atom of sulfur in place of titanium at the coherent boundary between the (001) face of C54 TiSi₂ and the O-terminated (0001) face of α-quartz SiO₂, one solute in every 0.59 nm², 1:1 surface cells coincident, 0.1° twist, SiO₂ lattice strained by -2.9% and -3.4%, axes ordered from a (shortest) to c (longest) by PBEsol (remark: not checked against measurements; an idealized interface, with no sites tried inside the SiO2; a lower, rearranged form isn't counted; the solute relaxes over 1 Å off that site) -> E_seg at the most stable segregation site, relative to a substitutional site in bulk TiSi₂ (negative if bound) -2.39 eV
Ti substituting for Si at the (131) twin boundary in C54 TiSi2, one antisite atom per 0.73 nm², with a the shortest axis and c the longest by PBEsol (remark: not checked against measurements) -> E_seg at the most stable segregation site, relative to a substitutional site in bulk TiSi₂ (negative if bound) -0.97 eV